Simulation summary

Crystal; Symmetry; System; Functional; Result
GdLa3Cu5As8; Amm2; -; PBE+U; formation energy -0.80 eV atom⁻¹
ordered HgS0.25Se0.75; Cm; -; DFT (PBEsol); "mass density 7.903 g/cm^3; nearest-neighbor distance averaged over all atoms 2.608 Å; lattice constant a 15.91 Å; cell parameter along the b axis 4.302 Å; lattice parameter c 7.444 Å; angle β between the conventional lattice vectors a and c 117.9 degrees"
VSnS4; Imma; -; MACE-MPA-0 (machine-learned potential); volume 21.6 Å³/atom
ordered CdSe0.5Te0.5; P3m1; +3% biaxial strain in the (0001) plane, other dimensions held; PBE+D3; "total energy per atom referenced to zero strain 14.93 meV per atom; mean in-plane stress (negative in compression) 2.564 GPa"